When Sc₆As₂S (space group C2/m) is calculated with r²SCAN (remark: metallic, and in good metals electrons carry most of the heat), the bulk over shear modulus is 1.59, the longitudinal sound speed is 6.09 km/s, the transverse sound speed is 3.56 km/s, the mean sound speed is 3.95 km/s, the Debye temperature is 431 K and the minimum lattice thermal conductivity is 0.99 W/(m K). We ran r2SCAN+rVV10 on YSc2In3Se6 (space group C2/m) and found that its bulk over shear modulus is 1.70, its longitudinal sound speed is 3.93 km/s, its transverse sound speed is 2.25 km/s, its mean sound speed is 2.50 km/s, its Debye temperature is 251 K and its minimum lattice thermal conductivity is 0.53 W/(m K). When CaRh₆Sn₃Si (calcium rhodium tin silicide) (space group P6̄m2) is calculated with r²SCAN (remark: metallic, and in good metals electrons carry most of the heat), the bulk over shear modulus is 2.37, the longitudinal sound speed is 5.25 km/s, the transverse sound speed is 2.73 km/s, the mean sound speed is 3.05 km/s, the Debye temperature is 352 K and the minimum lattice thermal conductivity is 0.90 W/(m K). We ran r²SCAN on the Sm-Ru-Sn compound Sm₂Ru₃Sn₅ (space group I4̄3m) (remark: metallic, and in good metals electrons carry most of the heat) and found that its bulk over shear modulus is 2.90, its longitudinal sound speed is 4.28 km/s, its transverse sound speed is 2.08 km/s, its mean sound speed is 2.34 km/s, its Debye temperature is 251 K and its minimum lattice thermal conductivity is 0.61 W/(m K). When the Co-Ru-Ga-Al compound CoRuGaAl (space group F4̄3m) is calculated with r²SCAN (remark: metallic, and in good metals electrons carry most of the heat), the bulk over shear modulus is 1.66, the longitudinal sound speed is 6.29 km/s, the transverse sound speed is 3.63 km/s, the mean sound speed is 4.03 km/s, the Debye temperature is 517 K and the minimum lattice thermal conductivity is 1.4 W/(m K). When Zr₃GeC (space group Cmcm) is calculated with r²SCAN (remark: metallic, and in good metals electrons carry most of the heat), the bulk over shear modulus is 1.60, the longitudinal sound speed is 6.43 km/s, the transverse sound speed is 3.75 km/s, the mean sound speed is 4.16 km/s, the Debye temperature is 477 K and the minimum lattice thermal conductivity is 1.1 W/(m K). We ran r2SCAN+rVV10 on Bi₂CdS₄ (bismuth cadmium sulfide) (space group C2/m) and found that its bulk over shear modulus is 2.32, its longitudinal sound speed is 3.20 km/s, its transverse sound speed is 1.67 km/s, its mean sound speed is 1.87 km/s, its Debye temperature is 192 K and its minimum lattice thermal conductivity is 0.43 W/(m K). When BiZnVO₅ (bismuth zinc vanadium oxide) (space group P2₁/c) is calculated with r²SCAN, the bulk over shear modulus is 2.15, the longitudinal sound speed is 4.43 km/s, the transverse sound speed is 2.37 km/s, the mean sound speed is 2.65 km/s, the Debye temperature is 328 K and the minimum lattice thermal conductivity is 0.88 W/(m K).